DFT results

Hf2GeO6 [C2/c, monoclinic]; r²SCAN; calculated density 8.95 g/cm³; ΔE vs. competing phases 35 meV/atom; atomization energy per atom 6.86 eV/atom
CsLiS [P4/nmm, tetragonal]; r²SCAN+rVV10; calculated density 3.75 g/cm³; atomization energy per atom 3.24 eV/atom
KHf2(AsO4)3 [R-3c, rhombohedral]; r²SCAN; calculated density 4.65 g/cm³; ΔE vs. competing phases -40 meV/atom; atomization energy per atom 5.42 eV/atom
Sb7Te [C2/m, monoclinic]; r²SCAN+rVV10; calculated density 6.92 g/cm³; ΔE vs. competing phases 62 meV/atom; atomization energy per atom 2.72 eV/atom; Fermi-level density of states 0.49 per eV per atom
NaY2S3 [C2/m]; r²SCAN; calculated density 3.80 g/cm³; ΔE vs. competing phases 10 meV/atom; atomization energy per atom 5.21 eV/atom; Fermi-level density of states 0.34 per eV per atom
EuIn11Ge6Te35I [P1, triclinic]; r²SCAN+rVV10; calculated density 5.14 g/cm³; ΔE vs. competing phases 139 meV/atom; atomization energy per atom 2.88 eV/atom
GeSi3O8 [Cc]; r²SCAN; calculated density 3.33 g/cm³; ΔE vs. competing phases 40 meV/atom; atomization energy per atom 6.03 eV/atom
Sc3Sn [P63/mmc]; r²SCAN; calculated density 4.62 g/cm³; ΔE vs. competing phases -8 meV/atom; atomization energy per atom 4.33 eV/atom; Fermi-level density of states 0.48 per eV per atom
Cu3Ge [P63/mmc, hexagonal]; r²SCAN; calculated density 8.24 g/cm³; ΔE vs. competing phases 92 meV/atom; atomization energy per atom 3.80 eV/atom; Fermi-level density of states 0.27 per eV per atom
SrO2 [I4/mmm, tetragonal]; r²SCAN+rVV10; calculated density 4.83 g/cm³; ΔE vs. competing phases -112 meV/atom; atomization energy per atom 4.71 eV/atom; vs expt.: density = 4.71 g/cm³ (tetragonal, X-ray density)
Bi4Fe8O19 [P2/m, monoclinic]; r²SCAN+U; calculated density 6.63 g/cm³; ΔE vs. competing phases 34 meV/atom
Ca2Zr3Ge4 [P21/c]; GGA-PBEsol; calculated density 5.68 g/cm³; ΔE vs. competing phases 60 meV/atom; Fermi-level density of states 0.80 per eV per atom
Ni8P8H [P1, triclinic], spin polarisation off; r²SCAN; calculated density 5.85 g/cm³; atomization energy per atom 4.30 eV/atom; Fermi-level density of states 0.273 per eV per atom
UCN [C2/m]; r²SCAN; calculated density 11.14 g/cm³; ΔE vs. competing phases 85 meV/atom; atomization energy per atom 6.88 eV/atom; Fermi-level density of states 0.70 per eV per atom
MgScHf2N4 [Pmma, orthorhombic]; r²SCAN; calculated density 8.89 g/cm³; ΔE vs. competing phases 2 meV/atom; atomization energy per atom 6.60 eV/atom; Fermi-level density of states 0.14 per eV per atom
Pr2PtS5 [Pbam]; r²SCAN; calculated density 6.21 g/cm³; ΔE vs. competing phases 22 meV/atom
CsPd3Rh3Te12 [P-31m, trigonal]; r²SCAN+rVV10; calculated density 7.50 g/cm³; ΔE vs. competing phases 39 meV/atom; atomization energy per atom 3.70 eV/atom; Fermi-level density of states 0.35 per eV per atom
KBaPdTaO6 [F-43m, cubic]; r²SCAN+rVV10; calculated density 7.35 g/cm³; ΔE vs. competing phases 58 meV/atom; atomization energy per atom 5.60 eV/atom
SrRu2P2 [I4/mmm, tetragonal]; r²SCAN; calculated density 6.35 g/cm³; ΔE vs. competing phases -221 meV/atom; atomization energy per atom 5.28 eV/atom; Fermi-level density of states 0.31 per eV per atom
Bi2Te3 [P-3c1, trigonal]; r²SCAN+D4; calculated density 7.19 g/cm³; ΔE vs. competing phases 13 meV/atom; vs expt.: Bi2Te3 (tetradymite, R-3m): density = 7.7 g/cm³
Zr6Ge2Si9P [P-1, triclinic]; r²SCAN; calculated density 5.30 g/cm³; ΔE vs. competing phases 62 meV/atom; atomization energy per atom 5.51 eV/atom; Fermi-level density of states 0.35 per eV per atom
ZnRuF7 [Imma]; r²SCAN; calculated density 3.67 g/cm³; ΔE vs. competing phases -13 meV/atom; atomization energy per atom 3.68 eV/atom
Ba(O2)2 [R-3m, rhombohedral]; r²SCAN+rVV10; calculated density 4.71 g/cm³; atomization energy per atom 4.03 eV/atom; Fermi-level density of states 0.201 per eV per atom
CaScGaSiO6 [P21/c, monoclinic]; r²SCAN; calculated density 3.88 g/cm³; ΔE vs. competing phases 15 meV/atom; atomization energy per atom 6.20 eV/atom
NiBi2 [P63/mmc, hexagonal]; r²SCAN; calculated density 10.54 g/cm³; ΔE vs. competing phases 99 meV/atom; atomization energy per atom 2.97 eV/atom; Fermi-level density of states 0.63 per eV per atom
Ag2ScS2Cl [P-3m1, trigonal]; r²SCAN; calculated density 4.47 g/cm³; ΔE vs. competing phases 93 meV/atom; atomization energy per atom 3.94 eV/atom
Er3Zn4Si4 [Immm, orthorhombic]; r²SCAN; calculated density 7.42 g/cm³; ΔE vs. competing phases 5 meV/atom; Fermi-level density of states 0.25 per eV per atom
CrAs [P63/mmc]; r²SCAN; calculated density 6.31 g/cm³; ΔE vs. competing phases -106 meV/atom; atomization energy per atom 3.58 eV/atom; Fermi-level density of states 0.32 per eV per atom; vs expt.: CrAs (B31 (MnP type), Pnma): density = 6.81 g/cm³
KNiO [Fmmm, orthorhombic]; r²SCAN; calculated density 3.28 g/cm³; ΔE vs. competing phases 96 meV/atom; atomization energy per atom 3.80 eV/atom
Ag4SCl2 [Fd-3m]; r²SCAN+rVV10; calculated density 5.48 g/cm³; ΔE vs. competing phases 126 meV/atom; atomization energy per atom 2.94 eV/atom
Cs18Br19 [P2/m]; r²SCAN+rVV10; calculated density 4.50 g/cm³; ΔE vs. competing phases 5 meV/atom; atomization energy per atom 3.14 eV/atom
AcSBr [Pbca, orthorhombic]; r²SCAN+rVV10; calculated density 5.84 g/cm³; ΔE vs. competing phases 2 meV/atom; atomization energy per atom 5.29 eV/atom